Computed values

[r2SCAN] Pd2CuSb in Immm: atomic volume = 15.7 Å³ per atom
[CHGNet 0.3.0 (machine-learned potential)] CaMnO₂ in Pmmn, orthorhombic, at 2 GPa: atomic volume = 12.5 Å³ per atom
[PBEsol] trimanganese dinitride in I4/mmm, tetragonal: atomic volume = 9.3 Å³ per atom
[PBEsol] PtNiSi₂ in Pm, monoclinic, -1.6% biaxial strain in the (001) plane: atomic volume = 13.2 Å³ per atom
[PET-OMat-S (machine-learned potential)] Cs2Ag2HfSe4 in C222: atomic volume = 33.3 Å³ per atom
[MACE-MPA-0 (machine-learned potential)] SrMn₂N₃ in Cmcm, orthorhombic, -1.5% biaxial strain in the (010) plane: atomic volume = 13.4 Å³ per atom
[PBEsol] BeCu₂SiTeSe₃ in Cm, monoclinic: atomic volume = 20.6 Å³ per atom
[PBEsol] MgHg₃Se₃Te in P3m1, trigonal, -1.5% biaxial strain in the (11-20) plane: atomic volume = 29.3 Å³ per atom